Calculated properties

compound	symmetry	functional	extinction ratio of the wire grid at 365 nm [dB]	wire-grid polarizer transmittance at 365 nm [%]
Fe₂(PO₄)Cl	C2/c, no. 15	Meep, on r2SCAN+U with the gap of HSE06	0.0	96